Calculated properties

CdCuInMgSe₄ (I4̄) by an optimally tuned hybrid (PBE-based) -> tuned short-range Fock exchange fraction α 32.8 %, spread of the WF selected for tuning 6.29 Å²
O₃PRb (C2/c) by an optimally tuned hybrid (PBE-based) -> tuned short-range Fock exchange fraction α 36.5 %, spread of the WF selected for tuning 0.88 Å²
BaPdO2 (Pnma) by an optimally tuned hybrid (PBE-based) -> tuned short-range Fock exchange fraction α 24.3 %, spread of the WF selected for tuning 1.26 Å²
chalcopyrite LiGaTe2 (I-42d) by an optimally tuned hybrid (PBE-based) -> tuned short-range Fock exchange fraction α 35.2 %, spread of the WF selected for tuning 2.90 Å²
KSbTe₂ (C2/c) by an optimally tuned hybrid (PBE-based) -> tuned short-range Fock exchange fraction α 30.4 %, spread of the WF selected for tuning 2.98 Å²